Calculations on the reaction Sn* + F* + HI(g) → SnI* + HF(g) at a top Sn atom (originally bonded to 6 F) on SnF4(001) (1.65 nm² cell) with HSE06-D3(BJ)//r2SCAN+rVV10 (remark: not checked against measurements) yield a ligand uptake energy (negative = exothermic) of -0.85 eV.
Calculations on the Si adatom on the C49-type HfSi2(021) surface terminated by Si atoms (top atoms shifted to the lowest form found in the cut's own cell) with GGA-PBEsol (remark: not checked against measurements; may include the magnetism of the slab's underside; uses lower magnetic states in which it wasn't relaxed) yield an effective formation energy E_f,eff at T = 300 °C, referenced to the stoichiometric bulk of 0.35 eV.
Calculations on an O atom (bonded to 2 In and 2 Zn; 3.91 Å from the defect) at interstitial H (charge +1; as a hydroxyl; nearest metals Zn at 2.4 Å, Zn at 2.5 Å, Zn at 2.6 Å, In at 2.7 Å and Zn at 2.8 Å) in amorphous indium zinc oxide with an atomic In:Zn ratio of 1:3 with HSE06 on r2SCAN geometries (remark: such values missed their lab check; a learned potential made the glass; includes a lasting rearrangement of the glass) yield a ¹⁷O quadrupole coupling C_Q (eQV_zz/h) of -2.09 MHz.
Calculations on the Si/Ti-terminated (131) surface of C54-type TiSi2 with an adsorbed NH layer (lattice constants a < b < c) (1.11 nm² cell) with rev-vdW-DF2 yield a work function at an adsorbate density of 0.9 nm⁻² of 4.13 eV, a layer-averaged Bader charge of the adsorbates at a surface density of 0.9 nm⁻² of -1.34 e, a work function at an adsorbate density of 3.6 nm⁻² of 3.41 eV, a layer-averaged Bader charge of the adsorbates at a surface density of 3.6 nm⁻² of -1.39 e, a work function at an adsorbate density of 5.4 nm⁻² of 2.95 eV and a layer-averaged Bader charge of the adsorbates at a surface density of 5.4 nm⁻² of -1.43 e.